r²SCAN gives Pt2NiGe (Fmmm) an elongation of the equilibrium crystal habit of 1.04, a flatness of the Wulff polyhedron of 1.05, a Wulff area fraction of the main facet family of 46 %, a ⟨γ⟩_Wulff of 1.569 J m⁻², a ΔEf (5 nm particle) of -0.145 eV per atom and a sphericity (Wulff construction) of 0.95.